Simulation summary

## CuInAl₃GaS₈ [No. 160]
SevenNet-0 (machine-learned potential) results
atomic volume: 18.9 Å³/atom

## MgBe3S2Te2 [R3m]
DFT-PBEsol results
lowest optical-branch frequency at the BZ center (negative for an imaginary mode): 32.20 cm^-1

## LaSc₂Ga₂ [No. 139]
DFT-PBEsol results
atomic volume: 23.3 Å³/atom

## Mg₃GeTe₄ [No. 121]
DFT-PBEsol results
ε(0): 10.7

## L12 TiAl₃ [No. 221], +1% biaxial strain in the (001) plane
PET-MAD-S 1.6 (machine-learned potential) results
E_strained − E_unstrained: 1.548 meV atom⁻¹
avg. in-plane stress (+ = tension): 1.662 GPa

## Cr₂AlB [No. 194], +0.8% uniaxial strain along [11-20]
SevenNet-0 (machine-learned potential) results
lowest optical-branch frequency at the BZ center (negative for an imaginary mode): 73.57 cm^-1

## K₂ThSnS₄ [No. 10]
DFT-HSE06 results
calculated smallest direct gap: 2.263 eV

## V3Mo5 [Im-3m]
DFT (LDA) results
calculated E_gap: 0.00 eV